DFT results

r2SCAN-D4/SMD//B3LYP-D4 run on aqueous cleavage of the Si-Si bond of SiH(OH)-Si on an edge of a ten-atom cage cut from silicon and capped with H, as on a (100) face (a cluster model of silicon) by acid hydrolysis with H3O⁺, adduct-free direct pathway, 1 M etchant, 3 added explicit waters (remark: this method missed its lab check; in ωB97M-V/SMD it lies below a neighboring minimum, so is no barrier from that side; probably too high, as the hydronium must stay beside the bond) finished: Gibbs energy of the second transition state relative to the separated reactants (2 H transfers, 25 °C) = 106.0 kJ/mol
ωB97M-V/C-PCM//B3LYP-D4 run on the aqueous cleavage of the Si-N bond of Si(NHSiH3)2(NH2)-NHSiH3 (a cluster model of silicon nitride) by HF2⁻, 3 further explicit waters, etchant at 1 mol/L, associative path (remark: this method missed its lab check; in ωB97M-V/SMD it lies below a neighboring minimum, so is no barrier from that side) finished: Gibbs energy of the second transition state relative to the separated reactants (2 H transfers, 25 °C) = 53.1 kJ/mol
r2SCAN-D4/SMD//B3LYP-D4 run on the aqueous cleavage of the Si-Si bond of SiH3-SiH3 (a cluster model of silicon) by F⁻, 1 further explicit water, etchant at 1 mol/L, associative path (remark: this method missed its lab check; no saddle was found, so a constrained structure stands in for it; in ωB97M-V/SMD it lies below a neighboring minimum, so is no barrier from that side; with so few waters the separated reactants lie too high, so the etchant seems too reactive) finished: Gibbs energy of the second transition state relative to the separated reactants (Si-Si breaks, 25 °C) = 43.9 kJ/mol
r2SCAN-D4/SMD//B3LYP-D4 run on the aqueous cleavage of the Ge-O bond of Ge(OH)3-OGe(OH)3 (a cluster model of GeO2) by acid hydrolysis with H3O⁺, 2 further explicit waters, etchant at 1 mol/L, associative path (remark: this method missed its lab check; in ωB97M-V/SMD it lies below a neighboring minimum, so is no barrier from that side; probably too high, as the hydronium must stay beside the bond) finished: Gibbs energy of the second transition state relative to the separated reactants (H transfer, 25 °C) = 34.0 kJ/mol, Gibbs energy of the third transition state relative to the separated reactants (Ge-O breaks and H transfer, 25 °C) = 32.5 kJ/mol